Simulation summary

formula  case  functional  remark  shift in oxygen 1s binding energy from that of oxygen bonded to hydrogen and oxygen in H₂O₂ vapor [eV]
clean amorphous InGaZnO₄  O atom (in HO2; bonded to H and O, and to Zn of the surface) of reacted H2O2 (split into HO2 (on Zn) and H (on O)), 0.86 nm⁻² coverage  HSE06 ΔSCF on r2SCAN+rVV10 geometries  not checked against measurements; one small patch, and a learned potential made the glass; other products may be lower; less sure, as electrons probably drifted into a level that the hole pulls down  -0.70